| Formula | Symmetry | Functional | Average volume per atom [Å^3/atom] |
|---|---|---|---|
| CuGa₅O₈ | #216 | PBEsol+D3(BJ) | 10.2 |